Calculations on t-HfO2:Lu (P42/nmc) with 6.25% Lu on the cation sublattice and 1.56% charge-compensating V_O on the O sublattice (film constrained in plane to the (001) net of the polar phase, biaxially strained by +2%, own lowest-energy orientation, alloy modeled by one Hf30Lu2O63 SQS) with r2SCAN+rVV10 (remark: not checked against measurements; the tetragonal cell is distorted, and is tetragonal only on average) yield an orientationally averaged ε∞ of 4.55.
Calculations on a complex of substitutional As on the N site and substitutional P on the N site in wurtzite GaN (P63mc) (charge +1, spin 1/2, about C1 symmetry, nucleus: Ga with 2 N at 1.87 Å, 1 P at 2.23 Å and 1 As at 2.30 Å, 2.3 Å from the atom with the most spin) with r2SCAN on HSE06 geometries (remark: the isotropic part lacks core polarization; in a test radical the isotropic part was over 25% off the all-electron value) yield a gallium-69 contact hyperfine constant of -35.7 MHz and an axial hyperfine coupling constant b of ⁶⁹Ga (with A∥ = a + 2b) of 25.6 MHz.
With r2SCAN with half a core hole, we obtain for an O atom (of a hydroxyl; neighbours Zn at 2.10 Å (which has 4 O), In at 2.24 Å (6 O), In at 2.30 Å (6 O); H at 0.984 Å; 0.98 Å from the defect) at interstitial H (charge +1; as a hydroxyl; nearest metals Zn at 2.4 Å, Zn at 2.4 Å, In at 2.5 Å, In at 2.6 Å and In at 2.7 Å) in amorphous multicomponent oxide with In, Ga and Zn cations in a mole ratio of 2:1:3 (smeared by 1 eV, energy axis anchored to the peak position measured for ZnO) (remark: not checked against measurements; a learned potential made the glass) an O K-edge XAS peak cross-section (1st of 2 peaks) of 0.89 Mb and an absolute height of the 2nd of 2 peaks in the oxygen K-edge absorption spectrum of 1.24 Mb.
With ωB97X-D3(BJ), we obtain for the oxidative addition reaction RhCl3 + H2S → RhH(SH)Cl3 in the gas phase (remark: a species has a lower, rearranged form) a Hirshfeld atomic charge q(Rh) in the product of 0.39 e.
Calculations on Ru(C6H6)(chd) adsorbed on Al-terminated RuAl(100) precovered with 16.1 H per nm² (1.61 nm² cell, chd: 1,3-cyclohexadiene) with rev-vdW-DF2 (remark: this method missed its lab check on clean surfaces) yield an adsorption energy E_ads (negative = bound) of -1.73 eV.
With rev-vdW-DF2, we obtain for Hf(CH3O)(MeCp)2(CH2) adsorbed on Hf/N-terminated HfN(100) (remark: this method missed its lab check) a formation energy ΔEf with respect to solid hafnium and gaseous CH4, H2O and H2 of 9.47 eV.
Calculations on N replacing O, plus added H, near the interface of an amorphous Al2O3 layer on amorphous InGaZnO4 (2.7 Å into the a-Al2O3 from interface 1) with TASK (remark: one site in one model; one charge is only metastable; the glass itself may hold the carrier; the passivant doesn't stay bonded at the defect; includes a wider rearrangement of the stack; an unsure charge correction; its depth differs with its charge; the same calculation in HSE06 missed its lab check) yield a +6/+5 trap level above the valence band edge of amorphous InGaZnO4 of 0.18 eV.
With r2SCAN on HSE06 geometries, we obtain for a complex of substitutional Zr on the Hf site and the O self-interstitial in ferroelectric orthorhombic HfO2 (charge -1, spin 1/2, about C1 symmetry, nucleus: Hf with 8 O at 2.02 to 2.88 Å, 2.88 Å from the atom with the most spin) (remark: this charge is never the stable one; the electron may be partly the host's own; the isotropic part lacks core polarization) a Hf-177 isotropic HFCC of -6.34 MHz and an axial part (A∥ − A_iso)/2 of the ¹⁷⁷Hf hyperfine tensor of -0.29 MHz.